DFT results

crystal, space group, system, theory, result
MgCu2SiSSe3, Cm, "Cl substituting for S, 1 in 4", r²SCAN, total spin moment per cell 0.998 μ_B; maximum spin magnetic moment on a single atom 0.244 μ_B
Ni2Sn3, P63/mmc, "neutral Ni vacancy, 30-atom cell", r²SCAN, average outward breathing displacement of the defect's nearest neighbours -0.021 Å; maximum host-atom displacement 0.059 Å